DFT results

| Formula | Space group | Functional | Incompressibility [GPa] |
|---|---|---|---|
| RhCuGa2 | Fm-3m | r2SCAN | 164 |
| RbAgHfSe3 | Cmcm, #63 | r2SCAN | 35 |
| La3Bi2Te | Immm, #71 | r2SCAN | 53 |
| Bi2NiMnO6 | P2_1/c, #14 | r²SCAN+rVV10 | 180 |
| CaFe6Ga6 | Immm | r2SCAN | 110 |
| BiSbTe3 | R3m, #160 | r²SCAN+rVV10 | 30 |
| Sb2OSe2 | C2/m | r²SCAN+rVV10 | 30 |
| Ti4NbGe3 | P-31m, #162 | r2SCAN | 145 |
| TlScS2 | P6_3/mmc, #194 | r²SCAN+rVV10 | 59 |
| Li2Cr(CO3)(PO4) | P2_1, #4 | r²SCAN+U | 81 |
| Ba4SI3 | P2/c, #13 | r²SCAN+rVV10 | 30 |
| YCu3Ru4O12 | Im-3 | r2SCAN | 241 |